Calculated properties

We ran PET-OMat-S (machine-learned potential) on Pd5RuGe3 in Amm2 and found that its B0 is 155 GPa.
When Pd₅AuSn₂ in #38 is calculated with PBEsol, the average DOS within approximately ±0.2 eV of the Fermi level is 0.372 states/eV per atom.